formula  symmetry  system  theory  V/N [Å3/atom]
AgAlAs2P2  C2  at 1.5 GPa  PBEsol  19.8
Si7Ge3Sn4  R3m  -  PBEsol  24.3